With r²SCAN, we obtain for PdPt₄S₅ in No. 131 (temperature: 300) a r2SCAN BTE lattice thermal conductivity along c at 300 K of 27.44 W m-1 K-1.

Calculations on W2As4Te3Se in Pm with r2SCAN+rVV10 yield an atomic volume of 25 Å³/atom.